First-principles data

r2SCAN+U+rVV10 run on CoAu2F8 (space group C2/m) finished: number of electrons in occupied 3d states per Co atom = 6.7, EF-referenced center of mass of the occupied Co 3d partial DOS = -5.51 eV, number of electrons in occupied 5d states per Au atom = 8.9, EF-referenced center of mass of the occupied Au 5d partial DOS = -3.21 eV, number of electrons in occupied 2p states per F atom = 5.6, EF-referenced center of mass of the occupied F 2p partial DOS = -3.97 eV
r2SCAN run on Sc2Ga5Al (space group Pbam) finished: number of electrons in occupied 3p states per Al atom = 2.0, EF-referenced center of mass of the occupied Al 3p partial DOS = -4.17 eV
r2SCAN run on V3Fe (space group P4/mmm) finished: number of electrons in occupied 3d states per V atom = 4.0, EF-referenced center of mass of the occupied V 3d partial DOS = -1.65 eV, number of electrons in occupied 3d states per Fe atom = 6.8, EF-referenced center of mass of the occupied Fe 3d partial DOS = -2.54 eV
r2SCAN run on CrMnRuSn (space group F-43m) finished: number of electrons in occupied 5s states per Sn atom = 1.3, EF-referenced center of mass of the occupied Sn 5s partial DOS = -8.63 eV, number of electrons in occupied 5p states per Sn atom = 3.0, EF-referenced center of mass of the occupied Sn 5p partial DOS = -3.95 eV
r2SCAN run on Ba5Si6 (space group #65) finished: number of electrons in occupied 5p states per Ba atom = 6.0, EF-referenced center of mass of the occupied Ba 5p partial DOS = -14.07 eV, number of electrons in occupied 3p states per Si atom = 3.5, EF-referenced center of mass of the occupied Si 3p partial DOS = -2.81 eV
r2SCAN run on PdPt4V3 (space group #47) finished: number of electrons in occupied 3d states per V atom = 3.8, EF-referenced center of mass of the occupied V 3d partial DOS = -2.09 eV, number of electrons in occupied 4d states per Pd atom = 9.2, EF-referenced center of mass of the occupied Pd 4d partial DOS = -3.54 eV, number of electrons in occupied 5d states per Pt atom = 8.9, EF-referenced center of mass of the occupied Pt 5d partial DOS = -4.09 eV
r2SCAN run on Sc2OsZn (space group P4/mmm) finished: number of electrons in occupied 3d states per Sc atom = 2.0, EF-referenced center of mass of the occupied Sc 3d partial DOS = -1.92 eV, number of electrons in occupied 5d states per Os atom = 7.2, EF-referenced center of mass of the occupied Os 5d partial DOS = -2.08 eV, number of electrons in occupied 3d states per Zn atom = 9.9, EF-referenced center of mass of the occupied Zn 3d partial DOS = -7.23 eV
r2SCAN run on Ge3In6La7Ni5 (space group #174) finished: number of electrons in occupied 5d states per La atom = 2.2, EF-referenced center of mass of the occupied La 5d partial DOS = -2.13 eV, number of electrons in occupied 4f states per La atom = 0.2, EF-referenced center of mass of the occupied La 4f partial DOS = -1.35 eV, number of electrons in occupied 3d states per Ni atom = 8.9, EF-referenced center of mass of the occupied Ni 3d partial DOS = -1.71 eV
r2SCAN+rVV10 run on LiPaSnSe4 (space group Imma) finished: number of electrons in occupied 4p states per Se atom = 4.5, centroid of the occupied Se 4p PDOS (E_VBM = 0) = -2.61 eV
r2SCAN run on Ga3La2Si (space group #69) finished: number of electrons in occupied 5d states per La atom = 2.1, EF-referenced center of mass of the occupied La 5d partial DOS = -1.90 eV, number of electrons in occupied 4f states per La atom = 0.1, EF-referenced center of mass of the occupied La 4f partial DOS = -1.75 eV, number of electrons in occupied 4s states per Ga atom = 1.0, EF-referenced center of mass of the occupied Ga 4s partial DOS = -7.10 eV
r2SCAN+rVV10 run on C11H8AgN5O3 (space group #2) finished: number of electrons in occupied 2p states per N atom = 2.8, centroid of the occupied N 2p PDOS (E_VBM = 0) = -5.80 eV, number of electrons in occupied 1s states per H atom = 0.7, centroid of the occupied H 1s PDOS (E_VBM = 0) = -6.37 eV
r2SCAN run on LaY8 (space group #42) finished: number of electrons in occupied 5d states per La atom = 2.6, EF-referenced center of mass of the occupied La 5d partial DOS = -1.00 eV, number of electrons in occupied 4f states per La atom = 0.1, EF-referenced center of mass of the occupied La 4f partial DOS = -0.59 eV, number of electrons in occupied 4d states per Y atom = 2.0, EF-referenced center of mass of the occupied Y 4d partial DOS = -0.92 eV
r2SCAN run on In4MgSn (space group #187) finished: number of electrons in occupied 5p states per Sn atom = 2.3, EF-referenced center of mass of the occupied Sn 5p partial DOS = -3.22 eV
r2SCAN run on Sc2PdAl (space group P4/mmm) finished: number of electrons in occupied 3d states per Sc atom = 1.8, EF-referenced center of mass of the occupied Sc 3d partial DOS = -2.06 eV, number of electrons in occupied 4d states per Pd atom = 9.2, EF-referenced center of mass of the occupied Pd 4d partial DOS = -3.56 eV, number of electrons in occupied 3p states per Al atom = 2.6, EF-referenced center of mass of the occupied Al 3p partial DOS = -2.46 eV
r2SCAN run on TiFe2Pt3 (space group Pmmm) finished: number of electrons in occupied 3d states per Ti atom = 2.8, EF-referenced center of mass of the occupied Ti 3d partial DOS = -2.52 eV, number of electrons in occupied 3d states per Fe atom = 6.6, EF-referenced center of mass of the occupied Fe 3d partial DOS = -3.23 eV, number of electrons in occupied 5d states per Pt atom = 9.0, EF-referenced center of mass of the occupied Pt 5d partial DOS = -4.03 eV
r2SCAN+rVV10 run on WMo3Te6Se2 (space group P3m1) finished: number of electrons in occupied 5d states per W atom = 5.2, centroid of the occupied W 5d PDOS (E_VBM = 0) = -2.42 eV, number of electrons in occupied 4d states per Mo atom = 5.4, centroid of the occupied Mo 4d PDOS (E_VBM = 0) = -2.63 eV, number of electrons in occupied 5s states per Te atom = 1.8, centroid of the occupied Te 5s PDOS (E_VBM = 0) = -11.37 eV